Simulation summary

crystal & symmetry & lab value & theory & result \\
\hline
chalcopyrite silver aluminum sulfide & I-42d, #122 & density 3.94 g/cm³ (chalcopyrite) & PBE & ρ 3.81 g cm⁻³; decomposition energy (negative if stable) -73 meV/atom; cohesive energy (E_coh) 3.79 eV/atom \\
MnPt & I41/amd & - & PBE & ρ 14.18 g cm⁻³; decomposition energy (negative if stable) 86 meV/atom; cohesive energy (E_coh) 5.10 eV/atom; total DOS at the Fermi energy 0.43 per eV per atom \\
tetragonal zircon BiVO4 & I41/amd & density 6.25 g/cm³ (dreyerite, X-ray) & r2SCAN & ρ 6.26 g cm⁻³; decomposition energy (negative if stable) -65 meV/atom; cohesive energy (E_coh) 5.15 eV/atom \\
NiReO4 & P21/c & - & r²SCAN+U & ρ 8.03 g cm⁻³; decomposition energy (negative if stable) 66 meV/atom; total DOS at the Fermi energy 0.28 per eV per atom \\